formula	system	method	remark	forward kinetic isotope effect, k_H/k_D, at 125 °C	forward kinetic isotope effect, k_H/k_D, at 400 °C	k_H/k_D for the reverse reaction at 125 °C	k_H/k_D for the reverse reaction at 400 °C
N atom with a dangling bond and two back bonds to Si near the boundary between nitridated SiO2 and the (110) Si substrate	0.3 Å into the amorphous SiO2 from interface 2, total charge +1, reaction: N-H → bare N + H in a nearby bond	r2SCAN + harmonic transition-state theory	one path at one site in one model; a carrier stays in the bands, so the reacting atoms have another charge; only H's modes are counted; no tunnelling; not checked against measurements	4.7	2.6	2.1	1.7